crystal  space group  method  N(E$_{F}$) [per eV per atom]
Ni$_{2}$AsTe$_{2}$  P6$_{3}$/mmc  r2SCAN+rVV10  0.58